Formula & Space group & Functional & Result \\
\hline
D019 Fe$_3$Ga & - & r²SCAN & net magnetization 1.84 μB per atom \\
malayaite (CaSnSiO$_5$) & - & r2SCANh & calculated E$_g$ 5.24 eV \\
Sr3Ta2O7 & I4/mmm & r²SCAN & difference in reflectivity between polarization directions at a wavelength of 633 nm 43 points; redness minus yellowness (a* − b*) -22.5 \\
zircon-type scandium arsenate & - & r²SCAN & static dielectric constant ε$_0$ 12.7 \\
Ba2La2Se5 & Cmce & r2SCAN+rVV10 & ΔH$_f$ -2.38 eV/atom \\
ZnGeAsP & I2$_1$2$_1$2$_1$, #24 & AMSET without the carriers' screening of phonons (r2SCAN's bands fitted to HSE06's, with spin-orbit coupling) & μ$_h$ (AMSET, 300 K) 474 cm²/(V s); AMSET-predicted Seebeck coefficient α at n$_h$ = 10¹⁹ cm⁻³ and T = 300 K 258 μV/K; AMSET hole mobility along the second-best axis at room temperature 482 cm²/(V s); intrinsic hole–polar-phonon scattering rate at room temperature 7.8 per ps; relative contribution of polar optical phonons to hole scattering in the pure crystal at room temperature 86 %; electrical conductivity σ computed with AMSET for 10¹⁹ cm⁻³ hole doping at room temperature 249 S/cm \\
BaBe2Si2O7 & Pmn21 & r²SCAN & K$_0$ 93 GPa \\
CaPo (calcium polonide) & Fm$\bar{3}$m, #225 & strained cells' levels (r2SCAN, without spin-orbit coupling) & electron DP constant 3.1 eV \\